Simulation summary

An iron interstitial in rhombohedral Mo8Ga41 in R-3 was studied in r2SCAN, where its binding energy of one added Fe atom equals 0.01 eV, its volume that one added Fe atom takes up equals 11.7 Å³ and its change of the cell's net moment with one Fe atom added equals 0.91 μB.